Calculated properties

formula & symmetry & functional & bulk modulus B0 [GPa] \\
\hline
Mg3NiO4 & Cmcm & r²SCAN+U & 134 \\
RbSrSb & P4/nmm & r²SCAN+rVV10 & 17 \\
Sc4ZrN5 & Cmmm & r2SCAN meta-GGA & 226 \\
TiVB2C & R-3m & r2SCAN meta-GGA & 283 \\
KCuIn2S4 & I-42m & r²SCAN+rVV10 & 54 \\
TiMnIr2 & Fm-3m & r2SCAN meta-GGA & 234 \\
CaScGe & P4/nmm & r2SCAN meta-GGA & 53 \\
ThTiSi & I4/mmm & r2SCAN meta-GGA & 95 \\